- GdAu2O4 (C2/c): r²SCAN main component V_zz of the EFG tensor at Gd -2.64 ×10²¹ V/m², asymmetry parameter of the electric field gradient at Gd 0.48, Gd NQCC (absolute value) 81.0 MHz, highest pure quadrupole resonance frequency of gadolinium 42.0 MHz
- CaAu2ZnGa2 (P-3m1): r²SCAN main component V_zz of the EFG tensor at Ca -0.61 ×10²¹ V/m², asymmetry parameter of the electric field gradient at Ca 0.00, Ca NQCC (absolute value) 0.607 MHz, highest pure quadrupole resonance frequency of calcium 0.130 MHz, main component V_zz of the EFG tensor at Zn 1.89 ×10²¹ V/m², asymmetry parameter of the electric field gradient at Zn 0.00
- Hf4AuSb (C2/m): r²SCAN plasma frequency 3.59 eV, root mean square (RMS) electron velocity on the Fermi surface 4.53 ×10⁵ m/s, interconnect figure of merit ρλ 18.7 ×10⁻¹⁶ Ω m², plasma frequency along the direction where it is lowest 2.66 eV, max. plasma freq. 4.28 eV, product of resistivity and electron mean free path along the most favourable axis 13.6 ×10⁻¹⁶ Ω m²
- HoTmAg2Te4 (Cmm2): r²SCAN+rVV10 enthalpy of formation -1.06 eV atom⁻¹
- Pb4Sn2Sb2O13 (Imm2), 119Sn nuclear gamma resonance (NGR) spectrum: r²SCAN δ_IS (Sn, rel. to CaSnO3 or SnO2) 0.06 mm/s, quadrupole splitting (QS) at the Sn site 0.53 mm/s, main component V_zz of the EFG tensor at Sn -6.28 ×10²¹ V/m², asymmetry parameter of the electric field gradient at Sn 0.26
- KCoScCl6 (C2): r²SCAN+U+rVV10 fully spin-polarised energy range at the top of the valence band 0.06 eV, conduction band edge splitting ΔE_c between spin channels 0.61 eV
- Rb2PbCeS4 (P2/m): HSE calculated E_gap 1.41 eV
- InGa2Al (P4/mmm): r²SCAN real relative permittivity (n² − k²) at 633 nm -57, absorptive part ε_2 of the complex permittivity for 633 nm light 18
- LaCuIn5 (P4/mmm): r²SCAN interband contribution to ε_2 at 3 eV 10, interband contribution to ε_2 at 5 eV 6.1
- Zr2Au6In (C2/m): r²SCAN Zr 4d PDOS per atom integrated over occupied states 3.1, zirconium 4d band centre (filled states only, Fermi level at zero) -3.01 eV, Au 5d PDOS per atom integrated over occupied states 9.6, gold 5d band centre (filled states only, Fermi level at zero) -5.21 eV, In 5s PDOS per atom integrated over occupied states 1.3, indium 5s band centre (filled states only, Fermi level at zero) -6.56 eV
- fcc Nd: r²SCAN plasma frequency 5.01 eV, root mean square (RMS) electron velocity on the Fermi surface 5.17 ×10⁵ m/s, interconnect figure of merit ρλ 10.2 ×10⁻¹⁶ Ω m²
- LiBaSbS3 (Pbam): r²SCAN+rVV10 calculated E_gap 2.20 eV
- ScHf2Rh (Immm): r²SCAN real relative permittivity (n² − k²) at 633 nm -2.2, absorptive part ε_2 of the complex permittivity for 633 nm light 21
- La2NiPd3Sn4 (P-4m2): r²SCAN interband contribution to ε_2 at 3 eV 9.4, interband contribution to ε_2 at 5 eV 8.4
- Rb3Sc(OH)6 (R-3c): r²SCAN shifted to the HSE06 gap direct absorption onset at α = 1 μm⁻¹ 5.52 eV, calculated energy difference ΔE (absorption onset minus band gap) 0.02 eV, direct absorption onset at α = 10 μm⁻¹ 6.68 eV, direct contribution to the absorption coefficient at 589 nm 0.00 per μm, photovoltaic efficiency limit of a 0.5 μm film from direct optical transitions 0.0 %
- Co6InAs4 (P-6m2): r²SCAN atomic volume 13.2 A^3/atom